{"formula": "2H-WSe2", "sg": "P63/mmc", "case": "+3% uniaxial strain along [11-20], other dimensions held", "xc": "GFN1-xTB (tight binding)", "elastic strain energy [meV/atom]": 8.865, "uniaxial stress (+ tensile, − compressive) [GPa]": 4.794}